Simulation summary

PET-OMat-S (machine-learned potential) run on Zr2IrCo3 [R-3m] finished: lowest Γ-point phonon frequency excluding acoustic modes (imaginary reported as negative) = 70.52 cm^-1